Calculated properties

The initial uptake of tetrakis(dimethylamido)hafnium after the inhibitor thiophene (100 Pa; a full layer wherever it stays) on bare W(110) surface relative to amorphous HfO₂ with 6.7 OH nm⁻² (precursor at 10 Pa) was studied in transition-state theory on optB88-vdW//r2SCAN+rVV10 (no better than guessing on published processes) (remark: r2SCAN+rVV10 missed its lab check on sticking probabilities; first steps on ideal surfaces, not a film's selectivity; one patch of a glass that a learned potential made; this approach missed its lab check on selectivity; uptake on W(110) is rough), where its log10 of the uptake rate on W(110) over that on HfO2 (150 °C) equals -9.1, its log10 of the uptake rate on W(110) over that on HfO2 (250 °C) equals -9.4 and its log10 of the uptake rate on W(110) over that on HfO2 (350 °C) equals -9.6.